Simulation summary

Ru7RhGe12 in P21212 | r2SCAN | formation enthalpy: -0.32 eV/atom
AgTaW3S8 in P63/mmc | r2SCAN | formation enthalpy: -0.88 eV/atom
CuMg4O5 in I4/mmm | r2SCAN | formation enthalpy: -2.49 eV/atom
MgNi2Ga in Fm-3m | r2SCAN | formation enthalpy: -0.31 eV/atom